vdW-DF3-opt2 predicts that K substituting for Ag in Cs2AgBiCl6 double perovskite in Fm-3m (1 in 4) (remark: doubtful) has a substitution energy E$_{sub}$ of -2.89 eV.
PET-OMat-S (machine-learned potential) predicts that In substituting for Sn in Sc3RuCo2Sn3 in P-62m (1 in 9) has a substitution energy E$_{sub}$ of 0.62 eV.
rev-vdW-DF2 gives antimony at the sulfur position (site 4 of 5) in Cd$_{2}$Zn$_{5}$S$_{5}$Se$_{2}$ in R3m, rhombohedral (substituted fraction x = 1/15) (remark: doubtful: it includes the strain energy of another functional's geometry) a substitution energy E$_{sub}$ of 3.02 eV.
GGA-PBEsol gives tungsten at the tantalum position in KLa$_{2}$TaO$_{6}$ in R3, rhombohedral (substituted fraction x = 1/4) a substitution energy E$_{sub}$ of 3.36 eV.